Simulation summary

We ran r2SCAN meta-GGA on Cu2YB2C (I4/mmm) and found that its zz component of the B electric-field-gradient tensor in its principal axis system is -1.78 ×10²¹ V/m², its ηQ(B) is 0.00, its size of the B NMR quadrupolar coupling CQ is 1.74 MHz, its highest zero-field quadrupole resonance frequency of the B nuclei is 0.872 MHz, its zz component of the C electric-field-gradient tensor in its principal axis system is -3.38 ×10²¹ V/m² and its ηQ(C) is 0.00.
When Mn6CaSiO12 (I4_1/acd) is calculated with r2SCAN+U, the zz component of the Ca electric-field-gradient tensor in its principal axis system is -2.75 ×10²¹ V/m², the ηQ(Ca) is 0.95, the size of the Ca NMR quadrupolar coupling CQ is 2.71 MHz, the highest zero-field quadrupole resonance frequency of the Ca nuclei is 0.524 MHz, the zz component of the Si electric-field-gradient tensor in its principal axis system is -0.24 ×10²¹ V/m² and the ηQ(Si) is 0.00.